| formula | symmetry | system | theory | result |
|---|---|---|---|---|
| Al₂LaSb₂ | P3̄m1, no. 164 | - | r²SCAN | energy of formation -0.4 eV/atom |
| Al₃Cu₂ | P3̄m1, no. 164 | (0001) biaxial strain, ε = +2% | EAM (force field) | energy relative to the unstrained cell 14.42 meV/atom; mean in-plane stress, positive in tension 8.220 GPa |